hydroxylated w-ZnO(0001) with a bridging OH coverage of 5.6 nm⁻², surface Zn atom (bonded to 3 O, and to N of the adsorbate; 1.1 Å below the adsorbate-free surface's top heavy atom) beside the adsorbed product of the step O-In(NMe2)2* + H2O → O-In(NMe2)(OH)* + HNMe2 (earlier: In(NMe2)3 monomer binds at O-H and loses NMe2 as HNMe2), at a coverage of 0.92/nm² / r2SCAN ΔSCF on r2SCAN+rVV10 geometries (remark: its lab check passed, but had no case like this; the slab has an unscreened polarization field; the slab's own field lowers the top's lines by roughly 0.2 eV against the substrate's; the product may have lower forms) / zinc 2p3/2 core-electron binding energy shift (ΔCEBE) from the same level in the substrate 0.24 eV / Zn 2p3/2 initial-state shift vs. the substrate line 0.25 eV